First-principles data

bare NiO(100), ligand transfer O* + SF4 → O-SF3* + F*, which hands F to a top Ni atom (originally bonded to 5 O), 1.38 nm² cell by transition-state theory on r²SCAN+rVV10 (remark: not checked against measurements; a lower path may exist) => log10 of the rate coefficient in s⁻¹ for crossing the activation barrier from the adsorbed state, 150 °C 6.2, log10 of the rate coefficient in s⁻¹ for crossing the activation barrier from the adsorbed state, 250 °C 7.4, log10 of the rate coefficient in s⁻¹ for crossing the activation barrier from the adsorbed state, 350 °C 8.3
a-SiO₂ (4.1 OH/nm²), reaction O-H* + O-Al(OH)2* → (O)2Al(OH)* + H2O (condensation; following O-H* + AlMe3 → O-AlMe2* + CH4 and then O-AlMe2* + H2O → O-AlMe(OH)* + CH4 and then O-AlMe(OH)* + H2O → O-Al(OH)2* + CH4; the grafted Al is bonded to one O and one OH of the surface), simulation cell of area 1.45 nm² by transition-state theory on HSE06-D3(BJ)//r²SCAN+rVV10 with a ωB97M-V cluster correction (remark: not checked against measurements; one patch of a glass that a learned potential made; the products lie above the transition state) => log10 of the barrier-crossing rate constant (k in s⁻¹) at 100 °C 4.1, log10 of the barrier-crossing rate constant (k in s⁻¹) at 200 °C 5.8, log10 of the barrier-crossing rate constant (k in s⁻¹) at 300 °C 7.0, log10 of the barrier-crossing rate constant (k in s⁻¹) at 400 °C 7.8
AlN(10-10) with NH₂ and H coadsorbed on all surface Al and N sites, respectively (one per site), reaction N-H* + Si2Cl6 → N-Si(SiCl3)Cl2* + HCl (first ligand exchange; SiCl3 = trichlorosilyl), simulation cell of area 0.93 nm² by transition-state theory on HSE06-D3(BJ)//r²SCAN+rVV10 (remark: r2SCAN+rVV10 missed its lab check on barriers; the products lie above the transition state; the saddle may be that of another motion) => log10(kf/s⁻¹) at 100 °C starting from the adsorbed pre-reaction complex 8.0, log10(kf/s⁻¹) at 200 °C starting from the adsorbed pre-reaction complex 9.0, log10(kf/s⁻¹) at 300 °C starting from the adsorbed pre-reaction complex 9.7, log10(kf/s⁻¹) at 400 °C starting from the adsorbed pre-reaction complex 10.2
clean monoclinic ZrO₂(-111), reaction ZnEt2 → ZnEt* + Et* (dissociative adsorption), simulation cell of area 1.33 nm² by transition-state theory on r²SCAN+rVV10 (remark: this method missed its lab check on barriers; a lower path may exist; the saddle may be that of another motion) => log10(kf/s⁻¹) at 100 °C starting from the adsorbed pre-reaction complex 3.4, log10(kf/s⁻¹) at 200 °C starting from the adsorbed pre-reaction complex 5.5, log10(kf/s⁻¹) at 300 °C starting from the adsorbed pre-reaction complex 6.8, log10(kf/s⁻¹) at 400 °C starting from the adsorbed pre-reaction complex 7.7
(100)-oriented germanium (2×1 surface, 1 OH + 1 H on each dimer, all OH on one side of the dimer row), etch step (*Ge)2(*GeH)Ge(OH) + HF(g) + HF(g) → (*Ge)2(*GeH)GeF + HF(g) + H2O(g) (HF replacing OH, with a second HF as the proton's relay), reactive Ge, pre-reaction bond lengths O 1.80, Ge 2.44, Ge 2.45, Ge 2.52 Å, 1.80 Å bond broken, 1.28 nm² supercell by transition-state theory on HSE06-D3(BJ)//r²SCAN+rVV10 with a CCSD(T) cluster correction (remark: r2SCAN+rVV10 missed its lab check on barriers; the products lie above the transition state) => log₁₀[k(25 °C)/s⁻¹] for reaction from the adsorbed complex -1.1, log₁₀[k(250 °C)/s⁻¹] for reaction from the adsorbed complex 5.1, log₁₀[k(600 °C)/s⁻¹] for reaction from the adsorbed complex 8.4
otherwise clean AlSb(110) surface, reaction H* + H* → H2(g) (recombinative desorption) at two top atoms that face each other across a trough (Al-H and Sb-H), surface supercell of 1.61 nm² by transition-state theory on r²SCAN+rVV10 (remark: this method missed its lab check on barriers) => log10(k/s⁻¹) at 400 °C 8.6, log10(k/s⁻¹) at 550 °C 9.4, log10(k/s⁻¹) at 700 °C 9.9
H-covered Si₀.₅Ge₀.₅(100) surface (2×1, 1 H on each dimer atom), etch step (*GeH)(*Si)2SiH + HF(g) → (*Si)2SiHF + *GeH2 (HF breaking the Si-Ge dimer bond), scission of the 2.46 Å bond at the Si center initially coordinated by one H (1.49 Å), two Si (2.35, 2.36 Å) and one Ge (2.46 Å), 1.22 nm² cell by transition-state theory on r²SCAN+rVV10 (remark: this method missed its lab check on barriers; one random arrangement of the alloy) => log₁₀[k(25 °C)/s⁻¹] for reaction from the adsorbed complex -11.2, log₁₀[k(250 °C)/s⁻¹] for reaction from the adsorbed complex -1.1
β-Si₃N₄(0001) surface with 6.0 NH₂/nm² and 6.0 NH/nm², reaction N-H* + HfI4 → N-HfI3* + HI (first ligand exchange), surface supercell of 1.50 nm² by transition-state theory on rev-vdW-DF2//r²SCAN+rVV10 (remark: r2SCAN+rVV10 missed its lab check on barriers; a lower path may exist; the products lie above the transition state) => lg(k/s⁻¹), adsorbed state → TS, at 400 °C 9.0
clean (0001) surface of Co, reaction WCl5 → WCl4* + Cl* (dissociative adsorption), surface supercell of 0.84 nm² by transition-state theory on rev-vdW-DF2//r²SCAN+rVV10 (remark: r2SCAN+rVV10 missed its lab check on barriers; its electronic state is in doubt) => lg(k/s⁻¹), adsorbed state → TS, at 100 °C 10.3, lg(k/s⁻¹), adsorbed state → TS, at 200 °C 10.8, lg(k/s⁻¹), adsorbed state → TS, at 300 °C 11.1, lg(k/s⁻¹), adsorbed state → TS, at 400 °C 11.3
W(110) with 0.9 F per nm² on its terrace, etch step *WF5 + *F → WF6(g) (the W is an adatom, and takes F from the terrace), 1.13 nm² cell by transition-state theory on rev-vdW-DF2//r²SCAN+rVV10 (remark: not checked against measurements; a higher saddle may lie on the way; its electronic state is in doubt; the initial surface has a lower form; the path was followed in a higher electronic state; the products lie above the transition state; the saddle may be that of another motion; this method's largest rise lies between other states) => log10(k/s⁻¹) for barrier crossing at 25 °C -18.8, log10(k/s⁻¹) for barrier crossing at 250 °C -5.1, log10(k/s⁻¹) for barrier crossing at 600 °C 2.1
hydroxylated monoclinic-phase HfO₂(-111) at 2.3 terminal plus 2.3 bridging OH per nm², reaction O-H* + O-ZrCl3* → (O)2ZrCl2* + HCl (later ligand exchange; following O-H* + ZrCl4 → O-ZrCl3* + HCl; the grafted Zr is bonded to two O and one OH of the surface), simulation cell of area 1.31 nm² by transition-state theory on HSE06-D3(BJ)//r²SCAN+rVV10 (remark: r2SCAN+rVV10 missed its lab check on barriers; a lower path may exist; the products lie above the transition state) => log10 of the barrier-crossing rate constant (k in s⁻¹) at 100 °C -8.0, log10 of the barrier-crossing rate constant (k in s⁻¹) at 200 °C -3.5, log10 of the barrier-crossing rate constant (k in s⁻¹) at 300 °C -0.5, log10 of the barrier-crossing rate constant (k in s⁻¹) at 400 °C 1.6
H-passivated InN(000-1), reaction Ga(C2H5)3(g) + H* → Ga(C2H5)2* + C2H6(g) (exchange with a surface group; the molecule's C atom bonds to the surface group's H atom, and the rest of the molecule stays on the surface) at a surface N atom, 0.75 ML H coverage, 1.30 nm² surface cell by transition-state theory on RPBE//r²SCAN+rVV10 (remark: not checked against measurements) => lg(k/s⁻¹), adsorbed state → TS, at 400 °C 4.4, lg(k/s⁻¹), adsorbed state → TS, at 550 °C 6.0
Si(100)-2×1 slab with the dangling bond of every dimer atom saturated by one H, reaction Si-H* + AlH3(NMe3) → Si-AlH2(NMe3)* + H2 (ligand exchange on a hydrogen-ended surface), simulation cell of area 1.18 nm² by transition-state theory on rev-vdW-DF2//r²SCAN+rVV10 (remark: not checked against measurements) => log10(kf/s⁻¹) at 100 °C starting from the adsorbed pre-reaction complex -2.3, log10(kf/s⁻¹) at 200 °C starting from the adsorbed pre-reaction complex 0.9, log10(kf/s⁻¹) at 300 °C starting from the adsorbed pre-reaction complex 3.0, log10(kf/s⁻¹) at 400 °C starting from the adsorbed pre-reaction complex 4.5
hydroxylated α-Al2O3(0001), with 15.3 bridging OH per nm², reaction O-H* + (O)2SiH(NMe2)* → (O)3SiH* + HNMe2 (later ligand exchange; following O-H* + SiH(NMe2)3 → O-SiH(NMe2)2* + HNMe2 and then O-H* + O-SiH(NMe2)2* → (O)2SiH(NMe2)* + HNMe2; the grafted Si is bonded to two O of the surface), 1.37 nm² cell by transition-state theory on r²SCAN+rVV10 (remark: this method missed its lab check on barriers; a higher saddle may lie on the way) => log10 of the barrier-crossing rate constant (k in s⁻¹) at 100 °C 1.6, log10 of the barrier-crossing rate constant (k in s⁻¹) at 200 °C 3.9, log10 of the barrier-crossing rate constant (k in s⁻¹) at 300 °C 5.4, log10 of the barrier-crossing rate constant (k in s⁻¹) at 400 °C 6.4
otherwise clean GaAs(110) surface, reaction Ga(C2H5)2* → GaC2H5* + H* + C2H4(g) (β-hydride elimination; the group's β H atom goes to a surface Ga atom that is three or more bonds from its site) at two bonded surface atoms (Ga-H and As-Ga(C2H5)2), surface supercell of 1.35 nm² by transition-state theory on RPBE//r²SCAN+rVV10 (remark: not checked against measurements) => log10(k/s⁻¹) at 400 °C 3.3, log10(k/s⁻¹) at 550 °C 5.0, log10(k/s⁻¹) at 700 °C 6.2
clean InAs(001)-(2×4)β2, reaction PH2C(CH3)3(g) → PHC(CH3)3* + H* (dissociative adsorption; PHC(CH3)3 goes to the In atom and H to the As atom) at a threefold atom at the trench's edge and the dimer atom that it bears (bare In and bare As), surface supercell of 2.96 nm² by transition-state theory on RPBE//r²SCAN+rVV10 (remark: r2SCAN+rVV10 missed its lab check on barriers) => lg(k/s⁻¹), adsorbed state → TS, at 400 °C 5.2
a-Ta₂O₅ with 4.7 OH/nm², reaction O-H* + AlCl3 → O-AlCl2* + HCl (first ligand exchange), surface supercell of 1.27 nm² by transition-state theory on r²SCAN+rVV10 (remark: this method missed its lab check on barriers; a higher saddle may lie on the way; one patch of a glass that a learned potential made; other bonds change too) => lg(k/s⁻¹), adsorbed state → TS, at 100 °C -2.5, lg(k/s⁻¹), adsorbed state → TS, at 200 °C 0.8, lg(k/s⁻¹), adsorbed state → TS, at 300 °C 2.9, lg(k/s⁻¹), adsorbed state → TS, at 400 °C 4.5
anatase TiO₂(001) surface hydroxylated with 4.7 singly coordinated (terminal) OH per nm², reaction O-H* + TiCp2Me2 → O-Ti(C5H5)2Me* + CH4 (first ligand exchange), surface supercell of 1.28 nm² by transition-state theory on r²SCAN+rVV10 (remark: this method missed its lab check on barriers) => lg(k/s⁻¹), adsorbed state → TS, at 100 °C 10.5, lg(k/s⁻¹), adsorbed state → TS, at 200 °C 10.9, lg(k/s⁻¹), adsorbed state → TS, at 300 °C 11.2, lg(k/s⁻¹), adsorbed state → TS, at 400 °C 11.3